Simulation summary

Within rev-vdW-DF2, the reaction TaCp(NH)(CO)* → TaCpN(CO)* + H* on N-terminated ε-TaN(10-11) is found to have a d(N–H) at the transition state for the bond being cleaved of 1.36 Å, an imaginary frequency of the transition state (magnitude, rigid slab) of 1409 cm^-1, a net Bader charge on the adsorbate in the activated complex of -1.23 e and a ZPE correction to the forward barrier of -0.17 eV.
The N–O complex (NSe–OSe) in 2H-tungsten diselenide [P6₃/mmc] (2H polytype, at the measured lattice, charge -1, atom: N with 3 W at 2.02 Å and 1 O at 2.40 Å, part of the defect) was studied in PBEsol ΔSCF on r2SCAN geometries (remark: such values missed their lab check), where its N 1s core-level shift with respect to N_Se in the -1 charge state equals -0.11 eV.
A Zn atom (bonded to 5 O at 1.98 to 2.40 Å) in amorphous In-Zn oxide (In:Zn = 1:3) (defect-free, quenched sample 2) was studied in HSE06 on r2SCAN geometries (remark: such values missed their lab check; a learned potential made the glass), where its ⁶⁷Zn C_Q equals 19.3 MHz.
Within r2SCAN+rVV10, ZrO₂ in the monoclinic P21/c phase with cation-site fractions of 6.25% Al and 3.12% Ce and a compensating O-site vacancy fraction of 1.56% (fully relaxed, single Zr₂₉Al₂CeO₆₃ SQS) is found to have an O effective coordination number of 3.3 and a mean bond length around O of 2.125 Å.
The reaction HfCp(NMe2)3 → C11H22HfN3* + H* (by C-H scission; HfCp(NMe2)3 = (cyclopentadienyl)tris(dimethylamido)hafnium) at a full inhibitor layer of 2,2,6,6-tetramethyl-3,5-heptanedione (enol) (bound by Hthd → C11H19O2* + ½ H2; 1.9 per nm²) on clean (0001) facet of Ru (cell footprint 1.57 nm², gas pressure set to 10 Pa) was studied in transition-state theory on rev-vdW-DF2//r2SCAN+rVV10 (remark: not checked against measurements; a product has no bond to the surface, and might desorb; with estimated vibrations), where its lg(k_rev/s⁻¹), T = 250 °C equals 6.7.
the gas-phase dissociation Nb(NtBu)(OH)3⁺ → Nb(NtBu)(OH)2 + OH⁺ was studied in ωB97M-V//ωB97X-D3(BJ) (remark: not checked against measurements), where its ΔE of dissociation at 0 K equals 9.68 eV.
Within scalar-relativistic r2SCAN, an isolated neutral As–Te atom pair (lab energies for Te on stationary As, classical scattering off the repulsive wall of the lowest electronic state found) (remark: not checked against measurements) is found to have a nuclear stopping cross section at 270 eV of 615 eV Å², a nuclear stopping cross section at 811 eV of 1160 eV Å², a nuclear stopping cross section at 2703 eV of 2160 eV Å² and a nuclear stopping cross section at 8109 eV of 3380 eV Å².
host O atom near the interface of a-Al₂O₃ on a-InGaZnO₄ (1.2 Å into the amorphous Al2O3 from interface 1, total charge +1, reaction: O-H → H on another O, sought towards the channel's middle) was studied in HISS + transition-state theory with a kT/h prefactor (remark: one path at one site in one model; the products have a lower arrangement; not checked against measurements), where its log10(k_reverse [s⁻¹]) at 125 °C, incl. ZPE equals 0.3 and its log10(k_reverse [s⁻¹]) at 400 °C, incl. ZPE equals 5.7.
Within r2SCAN with spin–orbit coupling, iridium (r2SCAN-optimized geometry) is found to have a G/A (ballistic) across (001) of 1.91 ×10¹⁵ S/m², a G/A (ballistic) across (110) of 1.91 ×10¹⁵ S/m² and a G/A (ballistic) across (111) of 1.79 ×10¹⁵ S/m².
The reaction SiH4 → SiH3* + H* (opening one of the surface's Si-Si bonds) on dimerized Si(100)-(2×1) surface saturated with one Cl atom per dimer atom (cell footprint 1.18 nm², gas pressure set to 10 Pa) was studied in transition-state theory on r2SCAN+rVV10 (remark: this method missed its lab check on sticking probabilities; with estimated vibrations), where its log10 of the prefactor of the reaction from the adsorbed state in s⁻¹ at 250 °C equals 10.5 and its log k (base 10, k in s⁻¹) for the surface reaction from the adsorbed state at 250 °C equals -11.7.
Within r2SCAN+rVV10, a shorted capacitor of tetragonal (P4mm) KNbO3 (001) between SrO-ended SrMoO3(001) electrodes (17 cation planes thick, ending in NbO2, cubic perovskite SrMoO3 strained to fit the film, abrupt single-domain model, planes counted from the interface that the polarization points away from) (remark: not checked against measurements) is found to have a Fermi-level density of states of cation layer 1 of 0.38 per eV per cation, a Fermi-level density of states of cation layer 2 of 0.0035 per eV per cation, a Fermi-level density of states of cation layer 3 of 0.22 per eV per cation, a Fermi-level density of states of cation layer 4 of 0.0032 per eV per cation, a Fermi-level density of states of cation layer 5 of 0.25 per eV per cation and a Fermi-level density of states of cation layer 6 of 0.0043 per eV per cation.
The reaction Mo(NtBu)2(NMe2)2 → C12H29MoN4* + H* (by C-H scission; Mo(NtBu)2(NMe2)2 = bis(tert-butylimido)bis(dimethylamido)molybdenum) on clean (110) facet of Mo (cell footprint 1.54 nm², gas pressure set to 10 Pa) was studied in transition-state theory on optB88-vdW//r2SCAN+rVV10 (remark: r2SCAN+rVV10 missed its lab check on sticking probabilities; a lower path may exist; with estimated vibrations), where its log10 of the net turnover frequency in s⁻¹ at 150 °C, neglecting competing reactions equals 4.0, its log10 of the net turnover frequency in s⁻¹ at 250 °C, neglecting competing reactions equals 4.1, its log10 of the net turnover frequency in s⁻¹ at 350 °C, neglecting competing reactions equals 4.1 and its log10 of the net turnover frequency in s⁻¹ at 450 °C, neglecting competing reactions equals 4.0.